When the etch step CH2F2(g) → CH2F (on 1 O) + F (on 2 Zn) (CH2F2 breaking its C-F bond) on unterminated a-InGaZnO$_{4}$ slab (1.16 nm² cell) is calculated with r2SCAN+rVV10 (remark: one patch of a glass that a learned potential made), the fluorine–carbon separation in the transition state for the bond that breaks is 1.92 Å and the lower bound on the imaginary frequency of the transition state is 410 cm^-1.